Calculated properties

formula, space group, functional, remark, result
Mo3Ge2, "I4/mcm, No. 140", r2SCAN meta-GGA, -, ΔEf -0.1 eV atom⁻¹
LaCoC, "P2_1/c, No. 14", r2SCAN meta-GGA, -, bulk modulus B 121 GPa
GdIBr, "R3m, No. 160", r2SCAN+rVV10, -, bulk modulus B 24 GPa
CoFeSc2GaO7, "P6_3mc, No. 186", r2SCAN+U, -, ρ_calc 4.73 g/cm3; energy relative to competing phases 39 meV/atom
La4Tc3O10(OH)4, "C2, No. 5", r2SCAN+rVV10, -, net magnetization 0.0 μ_B/atom
BeCN2, Cmc21, r2SCAN meta-GGA, -, ΔEf -0.4 eV atom⁻¹
Y3HfPt4PbBi3, P-43m, r2SCAN meta-GGA, -, shear modulus 49 GPa; E-modulus 127 GPa
Cr3Mo3N5, Cm, "r2SCAN, harmonic", -, "r2SCAN-calculated lowest optical vibrational frequency at Γ (minus sign for imaginary modes) 73 cm^-1; frequency of the top phonon branch at Γ at the r2SCAN level, ignoring LO-TO splitting 667 cm^-1; r2SCAN minimum phonon frequency ω_min over cell-doubling modes (< 0 if imaginary) 34 cm^-1; max. imag. phonon freq. (r2SCAN, listed as negative, 0 if none) 0 cm^-1; maximum phonon energy ħω_max (r²SCAN) 671 cm^-1; mode-averaged phonon frequency ω_avg from the r2SCAN meta-GGA 373 cm^-1"
La2Re3O9, "I23, No. 197", HSE06 hybrid DFT, -, ΔEf -2.3 eV atom⁻¹
RaRhCuH6, "P2_12_12_1, No. 19", r2SCAN meta-GGA, -, net magnetization 0.0 μ_B/atom
MgNiFe2O6, "P-3m1, No. 164", r2SCAN+U, the magnetic order is undecided, highest magnetic moment on any atom 3.18 Bohr magnetons; μ_0M_s 0.00 T
BaV4Sb12, "Im-3, No. 204", r2SCAN meta-GGA, -, V/N 27 Å^3/atom
AuRuO2, "P-1, No. 2", r2SCAN meta-GGA, -, ΔEf -0.6 eV atom⁻¹
ZrTiVMnGe2, "Pmc2_1, No. 26", r2SCAN meta-GGA, -, calculated electronic band gap 0.0 eV
Fe3GaO6, "P-1, No. 2", HSE06 hybrid DFT, -, highest magnetic moment on any atom 4.00 Bohr magnetons; μ_0M_s 0.00 T; magnetic energy difference ΔE = E_other − EFM (lowest-energy other order) -168 meV per magnetic atom
Mn3BeB16, "P2/m, No. 10", r2SCAN meta-GGA, -, ρ_calc 4.03 g/cm3; energy relative to competing phases 97 meV/atom; E_coh 5.73 eV atom⁻¹; DOS(EF) 0.13 per eV per atom